Calculations on the dissociation of adsorbed MoCl<sub>4</sub> into adsorbed MoCl<sub>3</sub> and Cl on NH-precovered Mo(321) (12.6 NH per nm²) (1.11 nm² cell) with RPBE//rev-vdW-DF2 yield a transition-state energy relative to that on the clean surface, both referenced to the gas phase of 1.99 eV.